DFT results

Task: estimate the HSE06-D3(BJ)//r²SCAN+rVV10 result for the reaction O-GeMe3* + H → O-GeMe2* + CH4 (ligand's removal by a hydrogen atom; following O-H* + GeMe4 → O-GeMe3* + CH4; the grafted Ge is bonded to one O of the surface) on α-cristobalite SiO2(101) with 4.9 single silanols per nm² (1.63 nm² cell).
Answer: calculated energy gap of the unreacted thin slab including surface states 6.81 eV, ε_HOMO of the starting slab relative to the vacuum level -7.92 eV, E_LUMO − E_vac of the slab before reaction -1.11 eV, calculated transition-state bandgap of the thin slab with surface states included 2.24 eV, calculated HOMO–LUMO gap of the thin slab after reaction (including surface states, any gaseous by-product removed) 2.58 eV and E_HOMO − E_vac of the slab after the reaction step with any gaseous product removed -5.72 eV